First-principles data

Crystal  Space group  Functional  Result
WO2F  Pc  r2SCAN+U  B/G 1.04; P-wave velocity VP 4.98 km s⁻¹; shear-wave speed cs 3.24 km s⁻¹; average speed of sound 3.55 km s⁻¹; ΘD 433 K; lower limit of lattice thermal conductivity 1.1 W m-1 K-1
alpha-Tl4CrI6  -  r2SCAN+U+rVV10  effective density of states for holes at T = 300 K 5.7e+20 per cm³; ΔE to next VB (same spin) 0.00 eV; energy separation between the spin-up and spin-down valence-band maxima 0.61 eV